Calculated properties

According to rev-vdW-DF2, CH3C(CH3)NCCH2/CoSi2(111) (Si-terminated) has a nearest-neighbour C_ads–Co_surf distance of 1.97 Å, a nearest-neighbour C_ads–Si_surf distance of 1.92 Å, a nearest-neighbour N_ads–Si_surf distance of 1.95 Å, a longest C–C bond in the adsorbed species of 1.49 Å and a largest C-N bond length inside the adsorbate of 1.45 Å.
At the rev-vdW-DF2 level, Co(acac)3 adsorbed on Co/Si-terminated CoSi(100) (acac: acetylacetonate) shows a nearest-neighbour C_ads–Co_surf distance of 2.06 Å, a nearest-neighbour O_ads–Si_surf distance of 1.79 Å, a nearest-neighbour O_ads–Co_surf distance of 2.03 Å, a longest C–C bond in the adsorbed species of 1.51 Å, a largest Co-O bond length inside the adsorbate of 1.94 Å and a largest C-O bond length inside the adsorbate of 1.44 Å.
According to rev-vdW-DF2, CCHCHO(ads) on Co(0001) has a nearest-neighbour C_ads–Co_surf distance of 1.84 Å, a nearest-neighbour O_ads–Co_surf distance of 1.95 Å, a longest C–C bond in the adsorbed species of 1.42 Å, a largest C-H bond length inside the adsorbate of 1.10 Å and a C-O bond length of the adsorbed species of 1.27 Å.
At the rev-vdW-DF2 level, CH2NC adsorbed on Al/Co-terminated CoAl(110) shows a nearest-neighbour C_ads–Co_surf distance of 1.87 Å, a nearest-neighbour C_ads–Al_surf distance of 2.45 Å, a C-N bond length of the adsorbed species of 1.28 Å and a largest C-H bond length inside the adsorbate of 1.10 Å.